DFT results

We ran DFT-r2SCAN on SnSc2O (Pnma) and found that its largest atomic moment is 0.19 μB, its magnetisation is 0.05 T and its size of the spin polarisation at Fermi level is 58 %.

We ran DFT-r2SCAN on YScO3 (yttrium orthoscandate) (Pnma) and found that its density is 4.93 g/cm³, its energy above competing phases is 15 meV/atom and its cohesive energy is 7.19 eV/atom. Measurements on it find a density of 4.931 g/cm³ (perovskite, from unit-cell volume).

We ran HSE06, on the structure from r2SCAN+U, of the electrons alone, at long wavelengths on VMnSbO6 (Pbcn) and found that its birefringence is 0.166 and its refractive index is 2.234.

We ran DFT-r2SCAN on Y2NiZnSi2 (P-6m2) and found that its formation energy is -0.77 eV per atom.

When the (11-20) face of ZnPt2Ti3 (P-3m1) is calculated with DFT-r2SCAN, the work function is 4.18 eV.

When Ti4CN (Imma) is calculated with r2SCAN+rVV10, the bulk modulus is 162 GPa.

When B2 iron monosilicide is calculated with DFT-r2SCAN, the magnetic moment is 0.00 μB per atom. In the lab, FeSi (phase not stated) shows a saturation moment per atom of 0.1 μB (5 K, disordered alloy, per Fe atom, magnetisation measurements).

We ran DFT-r2SCAN on B2AsP (I-42d) and found that its bulk modulus is 155 GPa.

We ran DFT-r2SCAN on Ni2ZnSi2 (P-3m1) and found that its width of the hyperbolic range of photon energy is 0.00 eV, its chroma C* is 3, its lightness L* is 75, its redness a* is -2, its yellowness b* is -2 and its least plasma energy over polarisations is 5.16 eV.

When SiTe2 (silicon ditelluride) (I-42d) is calculated with G0W0 with spin-orbit coupling, the calculated band gap is 1.39 eV.

When BeAg2SiTe4 (I-4) is calculated with DFT-HSE06, the magnetic moment is 0.00 μB per atom.

When ZnCd2O3 (Imm2) is calculated with DFT-HSE06, the complexity factor of the holes in HSE06 is 1.6, the hole mass in HSE06, in the lightest direction is 1.43 mₑ, the hole mass in HSE06, in the heaviest direction is 2.01 mₑ, the least vertical distance from the holes' band to the next, near its edge, in HSE06 is 0.01 eV, the assured complexity factor of the holes in HSE06 is 1.6 and the assured density-of-states mass of the holes in HSE06 is 2.32 mₑ.

We ran HSEsol on hexagonal delafossite copper scandium oxide and found that its calculated band gap is 3.63 eV. Measurements on CuScO2 (phase not stated) find an optical gap of 3.3 eV.

When Sr3Al2As4 (C2/c) is calculated with DFT-HSE06, the lattice thermal conductivity along a at 300 K by the Boltzmann equation in HSE06 is 1.75 W/(m K), the lattice thermal conductivity along b at 300 K by the Boltzmann equation in HSE06 is 1.83 W/(m K), the lattice thermal conductivity along c at 300 K by the Boltzmann equation in HSE06 is 1.48 W/(m K), the free path beyond which half of the heat is carried at 300 K by the Boltzmann equation in HSE06 is 31.1 nm, the mean lattice thermal conductivity with one isotope of each element at 300 K by the Boltzmann equation in HSE06 is 1.69 W/(m K) and the share of the heat-carrying phonons' scattering that is by four-phonon collisions at 300 K by the Boltzmann equation in HSE06 is 11.1 %.

When PdBaSi (P213) is calculated with DFT-r2SCAN, the formation energy is -0.80 eV per atom.

We ran Meep, on r2SCAN+U with the gap of HSE06 on V3Ru2NaO12 (P-1) and found that its wire-grid extinction ratio at 248 nm is 21.1 dB and its wire-grid transmittance at 248 nm is 50 %.